Simulation summary

HSE12 run on RbSnCl2I [P21/m], (110) surface, 9.2 Å film (remark: doubtful: it includes the strain energy of another functional's geometry) finished: γ_surf = 0.1 J m⁻²
AM05 run on ScRhCuSi2 [I-4m2], (100) surface, 5.7 Å film (remark: doubtful: it includes the strain energy of another functional's geometry) finished: γ_surf = 2.1 J m⁻²
PET-OMat-S (machine-learned potential) run on HgZn3S3Te (11-20) [P3m1], 6.0 Å thick film finished: γ_surf = 0.2 J m⁻²
r2SCAN+SOC run on YWN3 (010) [Ama2], 7.2 Å thick film (remark: doubtful: it includes the strain energy of another functional's geometry) finished: γ_surf = 1.1 J m⁻²
r2SCAN run on NbAu (100) [Cmme], 5.4 Å thick film finished: γ_surf = 1.8 J m⁻²
PET-OMAD-S (machine-learned potential) run on RuB (110) [I41md], 9.0 Å thick film finished: γ_surf = 3.1 J m⁻²
r2SCAN run on Zn4O3S (100) [I-42m], 9.6 Å thick film finished: γ_surf = 1.7 J m⁻²
HSE06 run on Pt2Pd5 (001) [C2/m], 6.1 Å thick film (remark: doubtful: it includes the strain energy of another functional's geometry) finished: γ_surf = 1.6 J m⁻²
MS-PBEl run on ScAgF4 [P21/c], (010) surface, 10.3 Å film (remark: doubtful: it includes the strain energy of another functional's geometry) finished: γ_surf = 0.4 J m⁻²
r2SCAN run on PdNiSn2 (10-10) [P-3m1], 3.5 Å thick film finished: γ_surf = 1.1 J m⁻²
PET-OMAD-S (machine-learned potential) run on Ba2PtGa (11-20) [R3m], 6.7 Å thick film finished: γ_surf = 0.5 J m⁻²
MACE-MPA-0 (machine-learned potential) run on PdNiSn4 [P4/mmm], (101) surface, 14.6 Å film finished: γ_surf = 0.5 J m⁻²
r2SCAN run on LaAuGe (11-20) [P-6m2], 6.6 Å thick film finished: γ_surf = 1.2 J m⁻²
LDA run on tetragonal GeP (110) [I4mm], 7.5 Å thick film (remark: doubtful: it includes the strain energy of another functional's geometry) finished: γ_surf = 0.8 J m⁻²
r2SCAN run on Hf2ZrCN2 (100) [Immm], 9.7 Å thick film finished: γ_surf = 3.2 J m⁻²
Stillinger-Weber (force field) run on Cd6SSe4Te (100) [C2], 19.4 Å thick film finished: γ_surf = 0.8 J m⁻²